DFT results

According to DFT-r2SCAN, magnesium zinc oxide (Mg3Zn2O5) (I4/mmm) has a computed direct band gap of 3.542 eV. According to DFT-PBEsol, a (100)-oriented surface of strontium copper oxide (SrCu2O3) (Pmmn) (3.9 Å film) has a computed band gap of 0.00 eV. At the DFT-r2SCAN level, neutral interstitial hydrogen in tungsten molybdenum nitride (WMoN2) (Pmm2) (32-atom cell, from the pure elements) (remark: doubtful: it includes the strain energy of another functional's geometry) shows a formation energy E_f of 1.43 eV. At the DFT-r2SCAN level, a neutral missing antimony atom in a sheet of Bi4Sb2Te9 (30-atom cell) (remark: doubtful: the cell, or its vacuum, may be too small for this result) shows a work function of 5.40 eV. At the DFT-PBEsol level, GeSnSi4N8 (P1) shows a lattice parameter a of 5.774 Å, a unit-cell parameter b of 5.803 Å and a lattice constant c of 5.808 Å. At the DFT-PBEsol level, a (0001) film of Ga (about 12 Å thick, with In for the outermost Ga) shows a work function of 4.27 eV. At the DFT-r2SCAN level, a (11-20) film of TaN (about 7 Å thick, with V for the outermost Ta) shows a density of electronic states g(E) within roughly 0.2 eV on either side of the Fermi level of 0.168 states/eV per atom, a spin polarization P close to the Fermi level of 19.40 % and a highest spin magnetic moment among all atomic sites of 1.244 μB. At the optB88-vdW level, a neutral missing silicon atom (site 3 of 8) in SnGe3Si8 (P3m1) (36-atom cell, from the pure elements) (remark: doubtful: it includes the strain energy of another functional's geometry) shows a formation energy E_f of 0.58 eV.